Calculated properties

Pd4SiGe (P-6m2) / revPBE / DOS within ~0.2 eV of EF: 0.474 states/eV per atom
ordered Ge0.5Sn0.5HfC (#44) / WC / DOS within ~0.2 eV of EF: 0.254 states/eV per atom